Compound, Space group, Functional, Result, measured
GdBeSi, P-6m2, DFT-r2SCAN, density 5.98 g/cm³; energy above competing phases -63 meV/atom; cohesive energy 4.82 eV/atom; states at Fermi level 0.48 per eV per atom, -
K2MnTe2, Ibam, r2SCAN+rVV10, density 3.64 g/cm³; energy above competing phases -37 meV/atom; cohesive energy 3.14 eV/atom, -
As2O3, C2, r2SCAN+D4, density 4.05 g/cm³, "As2O3 (arsenolite, Fd-3m): density = 3.87 g/cm³ (298 K, X-ray density)"
LiFeCr4S8, F-43m, DFT-r2SCAN, density 3.51 g/cm³; cohesive energy 4.18 eV/atom, -
CuGaCl4, I-4, DFT-PBE, density 2.64 g/cm³; cohesive energy 2.93 eV/atom, -
GdCo2Be3, P6/mmm, DFT-r2SCAN, density 6.81 g/cm³; energy above competing phases 88 meV/atom; cohesive energy 4.23 eV/atom; states at Fermi level 0.66 per eV per atom, -
BiVO4, P2/c, DFT-PBE, density 6.51 g/cm³; energy above competing phases 120 meV/atom; cohesive energy 5.26 eV/atom, "BiVO4 (pucherite, Pbcn): density = 6.57 g/cm³ (calculated from X-ray cell)"
Mg3BN3, P63/mmc, DFT-PBEsol, density 2.40 g/cm³, "density = 2.39 g/cm³ (hexagonal, Mg3BN3(I), low-pressure phase)"
V2Re3B3, I4cm, DFT-r2SCAN, density 13.39 g/cm³; energy above competing phases 107 meV/atom; cohesive energy 6.78 eV/atom; states at Fermi level 0.55 per eV per atom, -
Dy2Ga7Ge5, P1, DFT-PBEsol, density 6.32 g/cm³; states at Fermi level 0.29 per eV per atom, -
SrSe7O15, Pm, r2SCAN+rVV10, density 4.37 g/cm³; energy above competing phases 55 meV/atom; cohesive energy 3.77 eV/atom, -
Li3OF, P63/mmc, DFT-r2SCAN, density 2.10 g/cm³; energy above competing phases 63 meV/atom; cohesive energy 4.09 eV/atom, -
Y2CF2, P-3m1, r2SCAN+rVV10, density 5.19 g/cm³; energy above competing phases -106 meV/atom; cohesive energy 6.38 eV/atom, -
SrPdSi3, I4mm, DFT-r2SCAN, density 4.97 g/cm³; cohesive energy 4.51 eV/atom; states at Fermi level 0.314 per eV per atom, -
LiCr2O4, C2/c, r2SCAN+U, density 4.21 g/cm³; energy above competing phases 30 meV/atom, -
YbCO, C2/m, r2SCAN+rVV10, density 8.38 g/cm³; energy above competing phases 289 meV/atom; cohesive energy 6.16 eV/atom, -